- SrRu2O4 [Cmmm]: r²SCAN net magnetic moment μ 0.0 Bohr magnetons per atom
- monoclinic LaAgSb2O5 [P2_1/c, no. 14]: r2SCAN+rVV10 ΔEf -2.0 eV atom⁻¹
- monoclinic PdHfO4 [P2_1, no. 4]: r²SCAN net magnetic moment μ 0.0 Bohr magnetons per atom
- cubic tribarium tungstate [Fm-3m, no. 225]: HSE06 calculated electronic band gap 4.1 eV
- Cs4MnCl6 [P4/mnc], (301) surface: r2SCAN+U+rVV10 (remark: perhaps lowered by a distortion) specific surface energy 0.2 J/m^2
- SrScO [P4/nmm]: r²SCAN (remark: the magnetic order is undecided) maximum on-site magnetic moment 0.22 Bohr magnetons, μ0M 0.02 T, unsigned degree of spin polarisation at EF 10 %, min(E_non-FM) − EFM -4 meV per magnetic atom
- orthorhombic SnNbO3F (001) surface [Pna2_1, no. 33]: r²SCAN specific surface energy 0.5 J/m^2
- orthorhombic SrFe5P3 [Cmcm, no. 63]: r²SCAN maximum on-site magnetic moment 2.64 Bohr magnetons, μ0M 0.00 T, unsigned degree of spin polarisation at EF 0.00 %, min(E_non-FM) − EFM -10 meV per magnetic atom
- monoclinic phosphorus pentoxide [P2_1/m, no. 11]: r2SCAN+rVV10 bulk modulus B 34 GPa [experiment: P2O5 (amorphous): bulk modulus 24.8 GPa (293 K)]
- NiSi9 [P-3m1]: r²SCAN density ρ 2.92 g/cm³, ΔE vs. competing phases 80 meV per atom, energy of cohesion 4.69 eV atom⁻¹, total DOS at the Fermi energy 0.19 per eV per atom
- orthorhombic RePdP2 [Pnnm, no. 58]: r2SCAN+rVV10 ΔEf -0.3 eV atom⁻¹
- Sc6Ni8Ru8Si7 [Fm-3m]: r²SCAN ΔEf -0.7 eV atom⁻¹
- tetragonal La5Fe2Nb2Si2N7 [I4/mmm, no. 139]: r²SCAN shear modulus μ 61 GPa, Young's modulus 157 GPa
- rhombohedral LiCu2FeAl2O6 [R-3m, no. 166]: r2SCAN+U net magnetic moment μ 0.0 Bohr magnetons per atom
- cubic ScTi7Fe8 [Pm-3m, no. 221], double counting: fixed, bands: r2scan, kelvin: 600: r2SCAN+DMFT at 600 K with a fixed double counting DMFT magnetic-ion character of the band-edge states (lesser of the two edge values, 0 if there is no gap or a broad band defines it) 0.00 %
- orthorhombic Zr3Mo3B2CN3 [Amm2, no. 38]: r²SCAN mean atomic volume 11 Å³/atom